First-principles data

monoclinic Rb3CsO4 (C2); PBEsol; mean electron effective mass 0.62 m_e
In3Ga3Se2Te4 (Cm); LDA; mean electron effective mass 0.19 m_e
rhombohedral SnCs4GeCl12 (R-3m); r2SCAN+D3(BJ)-ATM; mean electron effective mass 0.65 m_e
tetragonal W2CaBaO8 (I-4); LDA (remark: doubtful); mean electron effective mass 1.93 m_e
Cd3TeSSe (Cm); SCAN; mean electron effective mass 0.10 m_e
rhombohedral Cd2I3Cl (R-3m), two-dimensional structure, 3-layer-thick film; PBE+D3(BJ); mean electron effective mass 0.43 m_e
orthorhombic Sn4Ge2HfSiO16 (Fmmm); r2SCAN; mean electron effective mass 0.27 m_e
trigonal Zn2SeTe (P3m1); LDA; mean electron effective mass 0.08 m_e